We ran rev-vdW-DF2 on the reaction AlH(dmap)* → AlH* + dmap* on Al/Cu-terminated θ-CuAl2(101) (dmap: 1-dimethylamino-2-propoxide) (remark: the surface itself rearranges; DFT didn't follow the whole path) and found that its length of the breaking Al-O bond in the transition state is 2.51 angstrom, its imaginary frequency of the transition state (magnitude, rigid slab) is 53 cm-1, its total net Bader charge of the adsorbed species in the TS geometry is -0.43 e and its ZPE difference between transition state and initial state is -0.04 eV.